DFT results

## HfSiOTe<sub>3</sub> (space group Cmmm)
r2SCAN meta-GGA results
net moment: 0.00 μB/atom

## Al<sub>6</sub>WO<sub>12</sub> (space group R-3)
HSE06 hybrid DFT results
energy of formation: -2.89 eV/atom

## Mn<sub>2</sub>TiAl (space group Fm-3m)
revTPSS results
net moment: 0.74 μB/atom

## Cs<sub>3</sub>AlO<sub>3</sub> (13-1) surface (space group C2/m)
r2SCAN meta-GGA results
surface energy: 0.30 J/m2

## GdYO<sub>2</sub>Se (space group P3m1)
r2SCAN meta-GGA results
largest atomic moment: 6.86 μB
magnetisation: 0.00 T
lead of parallel spins over the best other order: -3 meV per magnetic atom

## Ni<sub>12</sub>O<sub>13</sub> (space group R-3)
HSE06 hybrid DFT results
energy of formation: -1.32 eV/atom

## Lu<sub>5</sub>Y<sub>5</sub>Ni<sub>4</sub>Pt<sub>4</sub>Au<sub>2</sub>Sn<sub>2</sub>Bi<sub>4</sub>Sb<sub>4</sub> (space group I-4)
r2SCAN meta-GGA results
energy of formation: -1.00 eV/atom

## CuGaGeTe<sub>4</sub> (space group I-4), temperature: 300
derived from AMSET without the carriers' screening of phonons (r2SCAN's bands fitted to HSE06's, with spin-orbit coupling), and from the phonons' Boltzmann equation (r2SCAN) results
peak figure of merit with electrons at 600 K for the lattice scaled from 300 K: 0.4

## MgGe<sub>4</sub>Se<sub>5</sub> (space group R-3m)
r2SCAN+rVV10 results
net moment: 0.00 μB/atom

## CuBe (space group Pm-3m), spin-orbit: if heavy
r2SCAN meta-GGA results
phonon-limited resistivity at 300 K along the best direction in r2SCAN, with any correction for spin-orbit coupling: 3.89 μΩ cm
ratio of the highest to the lowest resistivity by direction in r2SCAN, with any correction for spin-orbit coupling: 1.00
phonon-limited resistivity at 77 K by Ziman's formula in r2SCAN, with any correction for spin-orbit coupling: 0.40 μΩ cm
rise of the phonon-limited resistivity with temperature at 300 K in r2SCAN, with any correction for spin-orbit coupling: 0.426 % per K
Drude lifetime of the electrons at 300 K in r2SCAN, with any correction for spin-orbit coupling: 13.3 fs
plasma energy in r2SCAN, with any correction for spin-orbit coupling: 9.73 eV

## Ag<sub>3</sub>TaSe<sub>4</sub> (space group P-43m)
r2SCAN+rVV10 results
energy of formation: -0.43 eV/atom

## Zr<sub>2</sub>O<sub>3</sub>S (space group P4/nmm)
HSE06 hybrid DFT results
calculated band gap: 2.74 eV

## Sc5Si2S3 (space group C2/m), spin-orbit: if heavy
r2SCAN meta-GGA results
phonon-limited resistivity at 300 K along the best direction in r2SCAN, with any correction for spin-orbit coupling: 18.02 μΩ cm
ratio of the highest to the lowest resistivity by direction in r2SCAN, with any correction for spin-orbit coupling: 1.20
phonon-limited resistivity at 77 K by Ziman's formula in r2SCAN, with any correction for spin-orbit coupling: 1.62 μΩ cm
rise of the phonon-limited resistivity with temperature at 300 K in r2SCAN, with any correction for spin-orbit coupling: 0.409 % per K
Drude lifetime of the electrons at 300 K in r2SCAN, with any correction for spin-orbit coupling: 22.7 fs
plasma energy in r2SCAN: 3.35 eV

## Y4As3Se (space group Pm-3m), spin-orbit: if heavy
r2SCAN meta-GGA results
resistivity at 300 K of a square wire 8 nm wide in r2SCAN, with any correction for spin-orbit coupling: 40.0 μΩ cm

## Ta<sub>3</sub>B<sub>4</sub> (space group Immm)
linear response in r2SCAN results
electron-phonon coupling λ: 0.37

## CsYSnS<sub>4</sub> (space group P-1)
HSEsol results
calculated least direct gap: 2.69 eV
calculated band gap with spin-orbit coupling: 2.50 eV
density: 3.70 g/cm³
energy above competing phases: 3 meV/atom

## ilmenite-type NiMnO<sub>3</sub>, start: r²SCAN
spin-polarised G₀W₀@r2SCAN (with r2SCAN+U's spin-orbit coupling added) results
band gap by G0W0 from r2SCAN with spin-orbit coupling: 2.41 eV
splitting of the conduction edge between the spins by G0W0 from r2SCAN with spin-orbit coupling: 0.11 eV
margin from the conduction edge up to the lowest empty d level by G0W0 from r2SCAN with spin-orbit coupling: 0.00 eV

## SrIrO3 (space group R-3)
r2SCAN meta-GGA results
shear modulus: 34 GPa
Young's modulus: 94 GPa

## MgZr2N3 (space group Immm)
r2SCAN+rVV10 results
volume: 11.5 Å³/atom

## Zr<sub>2</sub>RhIrGeTe (201) surface (space group Pmm2)
r2SCAN meta-GGA results
remark: may be polar
surface energy: 1.67 J/m2

## TaMo<sub>2</sub>S<sub>6</sub> (space group Cmcm)
r2SCAN meta-GGA results
largest atomic moment: 0.20 μB
magnetisation: 0.00 T
size of the spin polarisation at Fermi level: 0.00 %
lead of parallel spins over the best other order: -7 meV per magnetic atom

## Zn<sub>4</sub>MnO<sub>5</sub> (space group I-4)
r2SCAN+U results
calculated least direct gap: 0.53 eV

## NaTaTe<sub>2</sub> (10-13) surface (space group P6<sub>3</sub>/mmc)
r2SCAN meta-GGA results
remark: may be polar
surface energy: 0.44 J/m2

## AuMn<sub>3</sub>TlTe<sub>4</sub> (space group #46)
HSE06 hybrid DFT results
calculated band gap: 1.72 eV